HSE06 on r²SCAN geometries gives an O atom (bonded to 1 In and 2 Ga; 3.90 Å from the defect) at interstitial H (charge +1; as a hydroxyl; nearest metals Ga at 2.5 Å, Zn at 2.5 Å, Ga at 2.7 Å, Ga at 3.4 Å and In at 3.4 Å) in a-InGaZnO4 (cooling rate 270 K/ps) (remark: such values missed their lab check; a learned potential made the glass; the sign means little, as η is near 1) a quadrupole coupling C_Q of ¹⁷O of 4.76 MHz.